DFT results

BO(a) → B(a) + O(a) dissociation step on the Si-terminated TaSi₂(101̄2) facet by harmonic transition-state theory on RPBE//rev-vdW-DF2 → decadic logarithm of the forward rate coefficient in s⁻¹ at 200 °C 5.6, decadic logarithm of the forward rate coefficient in s⁻¹ at 300 °C 6.8, decadic logarithm of the forward rate coefficient in s⁻¹ at 400 °C 7.7